DFT results

- MnCo2Tl3 (space group #123): rVV10 (remark: doubtful: it includes the strain energy of another functional's geometry) formation energy 0.65 eV/atom
- Fe2Mn2Pd3 (space group #160): HSE (remark: not the ground state; doubtful: it includes the strain energy of another functional's geometry) formation energy -0.16 eV/atom
- TiRuRhAl (space group #216): r²SCAN average volume per atom 13.8 Å³/atom
- Sr2CuAuIn4 (space group #38): r²SCAN average volume per atom 25.2 Å³/atom
- WHfTe4 (space group #8): DFT-LDA average DOS within approximately ±0.2 eV of the Fermi level 0.661 states/eV per atom
- C4H6O2 (space group #43), at 2 GPa: HSE06+BSE binding energy of the lowest Q = 0 exciton 2.278 eV, BSE refractive index at 589 nm 1.666
- RbLiHgTe2 (space group #119): DFT-LDA electron band mass 0.08 m_e
- HfTi2Te6 (space group P-31c): BEEF-vdW computed energy band gap 0.00 eV